DFT results

## potassium hexachlorotungstate(IV) [Fm$\bar{3}$m, no. 225]
PET-OMAD-S (machine-learned potential) results
volume: 25.1 Å³ per atom

## BST50 [Amm2, no. 38]
PBEsol results
lattice constant a: 7.848 Å
lattice constant b: 5.581 Å
lattice constant c: 5.591 Å
density: 5.651 g/cm³
mean distance to the nearest neighbour: 2.070 Å
shortest distance from Sr to its first shell of neighbours: 2.681 Å

## SnIn$_{2}$Ti$_{12}$Si [P$\bar{6}$m2, no. 187]
MACE-MPA-0 (machine-learned potential) results
elastic constant C11: 146.1 GPa
elastic constant C12: 146.3 GPa
elastic constant C13: 80.42 GPa
elastic constant C33: 224.0 GPa
elastic constant C44: 43.67 GPa

## Rb3Ge3Br2ClI6 [Cm], -0.75% biaxial strain in the (001) plane
PBE results
electron effective mass: 0.08 electron masses

## GaBiO$_{3}$ [C2/m, no. 12]
SevenNet-l3i5 (machine-learned potential) results
shear modulus (Hill average): 18.74 GPa
Young's modulus (Hill average): 53.05 GPa
Poisson's ratio (Hill average): 0.415
longitudinal speed of sound in a polycrystal: 4.063 km/s
transverse speed of sound in a polycrystal: 1.545 km/s
elastic Debye temperature: 217.4 K

## ordered Ta$_{0.5}$Nb$_{0.5}$N [Amm2, no. 38]
MACE-MPA-0 (machine-learned potential) results
volume: 10.8 Å³ per atom

## VTiHf$_{2}$O$_{8}$ [Cm, no. 8], -1% biaxial strain in the (100) plane
PBEsol results
magnetic moment: 0.08 μB per atom

## PbGeSi$_{14}$ [P$\bar{4}$m2, no. 115]
PET-OMat-S (machine-learned potential) results
lowest optical phonon at the zone centre (negative if imaginary): 71.48 cm⁻¹

## BaPd5 [P6/mmm], +6.75% shear strain between [11-20] and [1-100]
PET-MAD-S 1.6 (machine-learned potential) results
energy relative to the unstrained cell: 10.04 meV/atom
shear stress: 2.533 GPa

## Ru$_{2}$BiKO$_{6}$ [Imm2, no. 44], -1.5% uniaxial strain along [001]
SevenNet-l3i5 (machine-learned potential) results
energy relative to the unstrained cell: 0.814 meV/atom
uniaxial stress, positive in tension: -1.429 GPa

## Au4Al5Ga3 [P-42m], P-42m order with 58% unlike pairs
MACE-MPA-0 (machine-learned potential) results
elastic Debye temperature: 243.8 K

## NiCdCl$_{4}$ [C2/m, no. 12]
rVV10 results
remark: doubtful
electron effective mass: 3.04 electron masses